Compound  System  Functional  Shortest Co-Ni distance [Å]  Shortest Co-Al distance [Å]  Bader charge of the Co solute [e]  Expansion normal to the boundary, relative to the clean one [Å]
Co_Al at the Σ5(210)[001] STGB in NiAl (CsCl structure)  solute concentration per unit boundary area: 1.36 nm⁻²  r2SCAN  2.51  2.64  -0.29  -0.03